## monoclinic ZrO<sub>2</sub>, substitutional Nb impurity at the Zr site, minimum-energy configuration at every charge state
r²SCAN results
remark: not checked against measurements
relaxation volume (charge state +1, electron reservoir at the VBM): -4.7 Å³
V<sub>rel</sub> (q = +1, E<sub>F</sub> = CBM): -4.6 Å³
formation energy shift per percent of tensile biaxial (001) strain, q = +1, at E<sub>F</sub> = E<sub>V</sub>: 103 meV/%
dE_f/dε (uniaxial stress ∥ [100], tensile ε > 0, q = +1, E<sub>F</sub> = E<sub>VBM</sub>): 60 meV/%

## CaF2 in Fm-3m, vacancy of Ca next to a vacancy of F, in its lowest form at each charge
DD-r2SCAN results
remark: not checked against measurements
Ω<sub>rel</sub> at q = 0: 5.8 Å³

## cubic ScAl in #221, Cl bound to the Sc vacancy, Cl with 1 Al and 4 Sc neighbors, one Al having left its site to become an antisite on the Sc sublattice
r²SCAN results
remark: rough, from a coarse k-mesh
relaxation volume: 6.8 Å³

## anatase TiO<sub>2</sub>, substitutional Mg impurity at the Ti site next to a substitutional N impurity at the O site, minimum-energy configuration at every charge state
HSE06 results
remark: the pair may not be bound; not checked against measurements
relaxation volume (charge state -3, electron reservoir at the VBM): 7.2 Å³
V<sub>rel</sub> (q = -3, E<sub>F</sub> = CBM): 7.8 Å³
formation energy shift per percent of tensile biaxial (001) strain, q = -3, at E<sub>F</sub> = E<sub>V</sub>: -283 meV/%
strain sensitivity of the defect formation energy under [100] uniaxial tensile stress, signed minimum over orientations (q = -3, Fermi level at VBM): -131 meV/%
maximum strain derivative of the defect formation energy over orientations, uniaxial tension along [100], charge state -3, Fermi level at the VBM: -93 meV/%